{"formula": "AlClI* → AlI* + Cl* on the Al-terminated θ-CuAl2(001) surface", "xc": "harmonic transition-state theory on r2SCAN+rVV10//rev-vdW-DF2", "remark": "the same calculation in rev-vdW-DF2 missed its lab check on barriers", "log10 of the rate constant of the forward reaction in s⁻¹ at 200 °C": 7.5, "log10 of the rate constant of the forward reaction in s⁻¹ at 300 °C": 8.4, "log10 of the rate constant of the forward reaction in s⁻¹ at 400 °C": 9.0, "log10(k_rev/s⁻¹) at 300 °C, per site at unit coverages": 10.2}